With r2SCAN+rVV10, we obtain for monoclinic ordered Sc2Te2.5Se0.5 (#12) a real part of the dielectric function at 633 nm of 11 and an absorptive part ε2 of the complex permittivity for 633 nm light of 15.
With r2SCAN meta-GGA, we obtain for tetragonal Ca2IrSn8 (#123) a reflectance at a wavelength of 450 nm of 64 %, a reflectance at a wavelength of 550 nm of 70 %, a reflectance at a wavelength of 633 nm of 71 % and a reflectance at a wavelength of 650 nm of 71 %.
Calculations on CaNbF6 (P-1) with r2SCAN meta-GGA yield a me* (DOS) of 5.0 mₑ, an effective conduction band density of states (300 K) of 2.8e+20 cm^-3, an energy of the next same-spin conduction band above the lowest conduction band of 0.00 eV, an energy separation to the opposite-spin conduction band minimum of 0.45 eV, a hole effective mass mh* of 25 mₑ and a mdh* of 20 mₑ.
With r2SCAN+U, we obtain for monoclinic NiPdAlF6 (#15) a Ni-site Vzz of 1.61 ×10²¹ V/m², a Ni quadrupolar asymmetry parameter ηQ of 0.12, an absolute value of eQV_zz/h at the nickel nucleus of 6.31 MHz, a frequency of the uppermost Ni NQR line of 3.16 MHz, an Al-site Vzz of -1.17 ×10²¹ V/m² and an Al quadrupolar asymmetry parameter ηQ of 0.31.
With r2SCAN+rVV10, we obtain for tetragonal Ba4HfAs4 (#137) an energy spacing of the two uppermost valence bands of 0.00 eV.
Calculations on tetragonal K3Cd2Cl2F5 (#139) with r2SCAN meta-GGA yield an in-plane (ab) electron effective mass of 0.52 mₑ and an electron m* (∥ c) of 0.51 mₑ.
Calculations on tetragonal Ti4NbN4 (#87) with r2SCAN meta-GGA yield a n(Ti 3d) per atom summed over filled states of 2.6, a mean energy of the filled titanium 3d states measured from the Fermi level of -3.35 eV, a n(Nb 4d) per atom summed over filled states of 3.8, a mean energy of the filled niobium 4d states measured from the Fermi level of -2.79 eV, a n(N 2p) per atom summed over filled states of 4.2 and a mean energy of the filled nitrogen 2p states measured from the Fermi level of -5.52 eV.
Calculations on monoclinic MgV4Sb2(PO4)6 (#5) with HSE06 hybrid DFT yield a maximum absolute local magnetic moment on V (atomic-sphere integration) of 2.23 Bohr magnetons.
With r2SCAN meta-GGA, we obtain for trigonal Hf10Ga6N (#162) a minimum Hf–N interatomic distance of 2.30 Å and a minimum Hf–Ga interatomic distance of 2.75 Å.
Calculations on tetragonal Rb2HgPdI6 (#139) with r2SCAN+rVV10 yield a distance to the convex hull of 35 meV per atom, a cohesive energy per atom of 2.40 eV atom⁻¹, a mass per unit volume of 5.15 g/cm^3 and a spin-orbit-corrected formation energy per atom of -0.836 eV atom⁻¹.
With r2SCAN meta-GGA, we obtain for BaGaAl (P4/nmm) a resistivity × MFP, worst axis of 246 ×10⁻¹⁶ Ω m².
Calculations on triclinic La2ZnCrO6 (#2) with r2SCAN+U yield a K/μ of 2.94, a longitudinal speed of sound of 6.02 km/s, a transverse wave speed cT of 2.91 km/s, a Debye-averaged speed of sound of 3.27 km/s, a Debye temperature of 427 K and a minimum lattice thermal conductivity of 1.3 W m-1 K-1.
Calculations on the 99Ru Mössbauer spectrum of Ti2Ru3Ga (P-3m1) with r2SCAN meta-GGA yield an average Mössbauer isomer shift (IS) referenced to ruthenium metal of -0.23 mm/s.
Calculations on orthorhombic LiCa3Sb2H (#62) with r2SCAN meta-GGA yield a Li-site Vzz of 0.144 ×10²¹ V/m², a Li quadrupolar asymmetry parameter ηQ of 0.39, an absolute value of eQV_zz/h at the lithium nucleus of 0.140 MHz, a frequency of the uppermost Li NQR line of 0.072 MHz, a H-site Vzz of 0.046 ×10²¹ V/m² and a H quadrupolar asymmetry parameter ηQ of 0.82.
With HSE06 hybrid DFT, we obtain for Li3Tl3MgCl8 (R-3m) a calculated electronic band gap of 2.84 eV.
Calculations on tetragonal CaZnF4 (#141) with r2SCAN meta-GGA yield a distance to the convex hull of 79 meV per atom, a cohesive energy per atom of 4.52 eV atom⁻¹ and a mass per unit volume of 3.43 g/cm^3.
Calculations on trigonal In2GeF6 (#164) with r2SCAN meta-GGA yield an absolute value of eQV_zz/h at the germanium nucleus of 3.56 MHz, a frequency of the uppermost Ge NQR line of 0.594 MHz, a F-site Vzz of 12.9 ×10²¹ V/m² and a F quadrupolar asymmetry parameter ηQ of 0.14.
Calculations on ScMoB2 (Amm2) with r2SCAN meta-GGA yield a reflectance at a wavelength of 450 nm of 44 %, a reflectance at a wavelength of 550 nm of 45 %, a reflectance at a wavelength of 633 nm of 48 % and a reflectance at a wavelength of 650 nm of 49 %.
Calculations on monoclinic Ge2ON2 (#9) with r2SCAN meta-GGA yield a K/μ of 1.60, a longitudinal speed of sound of 6.44 km/s, a transverse wave speed cT of 3.76 km/s, a Debye-averaged speed of sound of 4.17 km/s, a Debye temperature of 524 K and a minimum lattice thermal conductivity of 1.4 W m-1 K-1.
Calculations on tetragonal MgZrTi2N (#123) with r2SCAN meta-GGA yield a Mg-site Vzz of 0.24 ×10²¹ V/m², a Mg quadrupolar asymmetry parameter ηQ of 0.00, an absolute value of eQV_zz/h at the magnesium nucleus of 1.16 MHz, a frequency of the uppermost Mg NQR line of 0.349 MHz, a Zr-site Vzz of -11.5 ×10²¹ V/m² and a Zr quadrupolar asymmetry parameter ηQ of 0.00.
Calculations on Na3La3PaS8 (R-3m) with r2SCAN+rVV10 yield an absolute value of the spin moment μS at the Pa site (SOC included) of 0.80 Bohr magnetons and a spin contribution to the total magnetic moment with SOC of 0.93 μB per formula unit.
Calculations on Pb2(CN2)Cl2 (C2/m) with r2SCAN+SOC yield a r2SCAN+SOC band gap of 2.46 eV.
With r2SCAN+U+rVV10, we obtain for monoclinic RbMnICl6 (#8) a me* (DOS) of 1.0 mₑ, an effective conduction band density of states (300 K) of 2.7e+19 cm^-3, an energy of the next same-spin conduction band above the lowest conduction band of 0.96 eV, an energy separation to the opposite-spin conduction band minimum of 1.54 eV, a hole effective mass mh* of 3.7 mₑ and a mdh* of 6.1 mₑ.
With r2SCAN+rVV10, we obtain for monoclinic RbKGeSe2S (#12) a calculated lowest direct bandgap of 1.86 eV.